DFT results

α-germanium telluride (R3m, no. 160), substitutional Ta on the Ge site (Ta_{Ge}); r2SCAN+rVV10; distance between Ta and its nearest neighbor Te in the +3 charge state 2.63 Å; displacement of Ta from the lattice site in charge state +3 2.73 Å; distance between Ta and its nearest neighbor Te in the +2 charge state 2.69 Å; displacement of Ta from the lattice site in charge state +2 2.76 Å; distance between Ta and its nearest neighbor Ge in the +1 charge state 2.71 Å; displacement of Ta from the lattice site in charge state +1 2.74 Å
α-arsenic telluride, interstitial Ta atom (Ta_{i}); DD-RSH-CAM (remark: this charge state isn't settled); distance between Ta and its nearest neighbor Te in the +5 charge state 2.62 Å; distance between Ta and its nearest neighbor Te in the +3 charge state 2.56 Å; distance between Ta and its nearest neighbor As in the +1 charge state 2.65 Å; distance between Ta and its nearest neighbor As in the 0 charge state 2.66 Å